DFT results

O-vacancy defect near the Hf0.5Zr0.5O2(100) (orthorhombic)/SiO2 (amorphous) interface, d = 3.0 Å from interface 1 into the orthorhombic Hf0.5Zr0.5O2 layer, nearest neighbours 2 Hf, 2 Zr; HSE06 hybrid DFT (remark: one site in one model; this method missed its lab check; includes rebonding); vertical level above valence band of orthorhombic Hf0.5Zr0.5O2 (charge -1 to -2): 5.93 eV; lattice relaxation energy following the vertical -1 → -2 transition: 0.75 eV; vertical level above valence band of orthorhombic Hf0.5Zr0.5O2 (charge -2 to -1): 4.22 eV; lattice relaxation energy following the vertical -2 → -1 transition: 0.95 eV; total mass-weighted displacement, -1/-2: 3.8 amu^½ Å